Calculated properties

Task: estimate the r²SCAN+rVV10 shifted to the HSE06 gap result for TlPbPmBr6 (P-31c).
Answer: n⊥c (λ = 589 nm) 2.10 and refractive index along the c axis at 589 nm 2.04

Task: estimate the DFT (r2SCAN) result for PdCu4Zn15 (P4/mmm).
Answer: optical absorption per unit volume of a small spherical particle in water between 400 and 700 nm 13 μm²/μm³ and optical absorption per unit volume of a small spherical particle in water between 700 and 1350 nm 2.7 μm²/μm³

Task: estimate the DFT (r2SCAN) result for yttrium dialuminide (P6_3/mmc).
Answer: absorptive part of the interband relative permittivity at 3 eV 16 and absorptive part of the interband relative permittivity at 5 eV 7.7

Q: What does DFT (r2SCAN) give for CaIr12B6 (R-3m)?
A: The ⟨ε2^inter⟩ (800–2500 nm) is 37.

Q: What does DFT (r2SCAN) give for Y3AuC (Pnma)?
A: The D(EF) with spin-orbit interaction is 0.77 per eV per atom.

Q: What does DFT (r2SCAN) give for Fe3ZnGe (R-3m)?
A: The volume per atom is 13.6 Å³/atom.

Q: What does r²SCAN+rVV10 give for AgAuTe2S2 (P2/c)?
A: The volume per atom is 24.4 Å³/atom.

Task: estimate the DFT (r2SCAN) result for Sr6N3Br2Cl (P-3m1).
Answer: formation energy -1.57 eV per atom

Task: estimate the hybrid DFT (HSE06) result for BaAuF6 (C2/m).
Answer: largest unsigned sphere-projected magnetic moment among gold sites 0.39 μ_B and largest unsigned sphere-projected magnetic moment among fluorine sites 0.22 μ_B

Task: estimate the DFT (r2SCAN) result for RhTi2Te4 (C2/m).
Answer: shear modulus of elasticity 38.9 GPa, Young's modulus 97.7 GPa, Poisson ratio (ν) 0.25, mass density 7.12 g/cm^3, inverse volume compressibility 65.4 GPa and AU 0.52

Task: estimate the DFT (r2SCAN) result for K2Tl2CdF6 (C2/m).
Answer: K 3p orbital occupancy per atom 6.0, potassium 3p band centre (filled states only, valence band top at zero) -11.18 eV, Tl 6s orbital occupancy per atom 1.8, thallium 6s band centre (filled states only, valence band top at zero) -2.53 eV, Tl 6p orbital occupancy per atom 0.5 and thallium 6p band centre (filled states only, valence band top at zero) -2.69 eV

Q: What does r²SCAN+rVV10 give for CsBiCuTe3 (P21/m)?
A: The size of the Bi NMR quadrupolar coupling CQ is 43.2 MHz, the Bi NQR frequency ν_NQR (highest line) is 7.15 MHz, the EFG Vzz (Cu) is 4.18 ×10²¹ V/m², the Cu quadrupolar asymmetry parameter ηQ is 0.46, the size of the Cu NMR quadrupolar coupling CQ is 22.2 MHz and the Cu NQR frequency ν_NQR (highest line) is 11.5 MHz.

Q: What does DFT (r2SCAN) give for YHfCu6 (Pmm2)?
A: The optical absorption per unit volume of a small spherical particle in water between 400 and 700 nm is 21 μm²/μm³ and the optical absorption per unit volume of a small spherical particle in water between 700 and 1350 nm is 5.7 μm²/μm³.

Q: What does r²SCAN shifted to the HSE06 gap give for TlAgZrSeS2 (P2_1/m)?
A: The calculated blueshift of the absorption onset from the bandgap is 0.64 eV, the photon energy hν at the 10 per micron onset of direct absorption is 2.53 eV, the direct optical absorption coefficient α at λ = 589 nm is 2.6 per μm and the η_max of an ideal 0.5 μm thick solar cell (direct transitions only) is 19.3 %.

Task: estimate the hybrid DFT (HSE06) result for C20H18N2O8 (P-1).
Answer: calculated E_gap 3.20 eV

Task: estimate the r²SCAN+rVV10 result for Tl3Ac2SbTe6 (C2/m).
Answer: Bader partial charge averaged over Tl sites 0.47 e, Bader partial charge averaged over Ac sites 1.88 e, Bader partial charge averaged over Sb sites 0.71 e and Bader partial charge averaged over Te sites -0.98 e